First-principles data

1. non-crystalline InGaZnO4 formed by cooling at 3 kelvin per picosecond, O atom (bonded to 3 In and 1 Ga; 2.75 Å from the defect) at an O vacancy (charge +2; the missing O was bonded to 3 Ga; nearest metals Ga at 1.7 Å, Ga at 2.1 Å, Ga at 2.7 Å, Ga at 2.7 Å and In at 3.3 Å): r2SCAN (remark: such values missed their lab check; a learned potential made the glass; includes a lasting rearrangement of the glass) NQCC C_Q for ¹⁷O 2.91 MHz, electric field gradient asymmetry parameter 0.36